Simulation summary

Al$_2$Mg$_3$Si$_3$N$_8$ (Pm) by LDA -> E$_{form}$ -1.41 eV per atom
TaTiGe$_2$Si$_2$ (C2) by optB86b-vdW (remark: doubtful: it includes the strain energy of another functional's geometry) -> E$_{form}$ -0.41 eV per atom
NbBiSrBaO$_6$ (I$\bar{4}$) by SevenNet-0+D3(BJ) (machine-learned potential) -> E$_{form}$ -2.53 eV per atom
CoFe$_3$ (Immm) by LDA (remark: doubtful: it includes the strain energy of another functional's geometry) -> E$_{form}$ -0.02 eV per atom
LiNS$_3$ (R$\bar{3}$c) by revPBE+D3(BJ) -> E$_{form}$ -0.14 eV per atom
ordered KBa$_{1.5}$SrCa$_{0.5}$ (R3m) by GGA-PBE -> E$_{form}$ 0.12 eV per atom
Nb3W3C5 (Cm) by GGA-PBE (remark: doubtful: it includes the strain energy of another functional's geometry) -> E$_{form}$ -0.31 eV per atom
Li3AuH4O4 (Cm), sheet, 1 layer by PBE+D3(BJ) -> E$_{form}$ -1.18 eV per atom
tin(IV) sulfide (SnS$_2$) (Fd$\bar{3}$m) by GGA-PBE -> E$_{form}$ -0.36 eV per atom [measured: SnS2 (P-3m1): formation enthalpy -154 kJ/mol (298 K)]
Sb3O7F (Cmmm) by GGA-PBE -> E$_{form}$ -1.32 eV per atom
YGa3O6 (R3) by r²SCAN (remark: doubtful: it includes the strain energy of another functional's geometry) -> E$_{form}$ -2.50 eV per atom
indium monotelluride (InTe) (R3m), two-dimensional crystal, 1L by r2SCAN+D3(BJ) (remark: doubtful: it includes the strain energy of another functional's geometry) -> E$_{form}$ -0.39 eV per atom
SiGeN$_2$O (P2$_1$) by MACE-MPA-0 (machine-learned potential) -> E$_{form}$ -1.19 eV per atom
B6P5N (P31m) by GGA-PBE -> E$_{form}$ -0.37 eV per atom
ordered Ta$_{0.5}$Nb$_{0.5}$WSe$_{3.5}$Te$_{0.5}$ (Cm) by MACE-MPA-0 (machine-learned potential) (remark: doubtful: it includes the strain energy of another functional's geometry) -> E$_{form}$ -0.62 eV per atom
ordered GeSe$_{0.5}$S$_{0.5}$, two-dimensional crystal by LAK (remark: doubtful: it includes the strain energy of another functional's geometry) -> E$_{form}$ -0.11 eV per atom
ordered Sc$_{0.5}$In$_{0.5}$N (C2/m) by PET-OMat-S (machine-learned potential) -> E$_{form}$ -0.81 eV per atom
TaNb2CN2 (P3m1) by GGA-PBE -> E$_{form}$ -0.89 eV per atom
ordered PbS$_{0.25}$Se$_{0.25}$Te$_{0.5}$ (Pmm2) by r²SCAN (remark: doubtful: it includes the strain energy of another functional's geometry) -> E$_{form}$ -0.58 eV per atom
Sb4S3Se3 (Pm), sheet, 1 layer by LDA -> E$_{form}$ -0.17 eV per atom
Bi3SbTe6 (Cm), sheet, 1 layer by PBE+D4+SOC (remark: doubtful: it includes the strain energy of another functional's geometry) -> E$_{form}$ -0.07 eV per atom
LiTi2S4 (Fd-3m) by r²SCAN (remark: doubtful) -> E$_{form}$ -1.60 eV per atom
PtSn$_2$S$_4$Se$_2$ (C2/m), two-dimensional crystal, 1L by PBE+D3(BJ) -> E$_{form}$ -0.40 eV per atom
InSn$_4$Sb$_3$Se$_{10}$ (Pm) by PET-OMat-S (machine-learned potential) -> E$_{form}$ -0.34 eV per atom